DFT results

Crystal	Space group	Case	Theory	Remark	Result
monoclinic Rb2Cd2OSe2	C2/m, monoclinic	neutral Cd vacancy defect (v_Cd), 28-atom host supercell	vdW-DF-cx	doubtful: the moment doesn't fit the electron count, so bands are partly filled on this k-mesh	total spin magnetic moment of the cell 1.306 Bohr magnetons; largest atomic spin magnetic moment 0.526 Bohr magnetons
In2SiS	P-4m2	-	DFT-PBEsol	-	elastic stiffness constant C44 31.73 GPa; ν (Hill average) 0.304; speed of sound (longitudinal, polycrystalline) 4.346 km/s; polycrystalline transverse sound velocity 2.307 km/s; elastic Debye temperature θD 256.6 K
HfZr3Au2	P4mm	-	DFT-r2SCAN	-	formation energy from the elements -0.46 eV/atom
orthorhombic Hf2SnGeO8	Cmm2, orthorhombic	substitutional Ga impurity at the Sn site (Ga_Sn), 1-in-4 replacement	GAM	-	substitution energy 1.27 eV
MoRh3Zn2	P4/mmm	(110) surface, 8.0 Å film	HSEsol	-	workfunction 4.85 eV
tetragonal Mg2LaPd2	I4/mmm, tetragonal	-	DFT-PBEsol	-	elastic stiffness constant C33 118.8 GPa; elastic stiffness constant C44 15.08 GPa; ν (Hill average) 0.383; speed of sound (longitudinal, polycrystalline) 4.001 km/s; polycrystalline transverse sound velocity 1.740 km/s; elastic Debye temperature θD 212.2 K
LaAg8Cu4	C2/m	Au substituting for Ag (14-fold site), 1 in 16	rMS-RPBEl	doubtful: it includes the strain energy of another functional's geometry	substitution energy -0.41 eV
orthorhombic Sn7Ge2Si5	Imm2, orthorhombic	substitutional Ga impurity at the Sn site (Ga_Sn) (site 6 of 7), 1-in-14 replacement	DFT-PBEsol	doubtful: it relaxed to a cell whose proportions differ from the given one's by over 8%	substitution energy -0.23 eV
hexagonal ZrCuGa	P-6m2, hexagonal	(11-20)-oriented surface, 10.4 Å thick layer	SCAN+rVV10	-	workfunction 4.41 eV
monoclinic K5H3F2	C2/m, monoclinic	(1 1 0)-oriented surface, 14.6 Å thick layer	vdW-DF2	-	electron affinity (EA) 1.73 eV
trigonal ZrTiNb2N4	P3m1, trigonal	neutral N vacancy defect (v_N) (next to 3 Nb and 3 Zr), 32-atom supercell, referenced to the pure elements	DFT-PBEsol	-	energy of formation 3.28 eV
cubic ScCu6O8	Fm-3m, cubic	neutral Sc interstitial (Sc_i), 30-atom supercell, referenced to the pure elements	DFT (LDA)	doubtful: it includes the strain energy of another functional's geometry	energy of formation -3.93 eV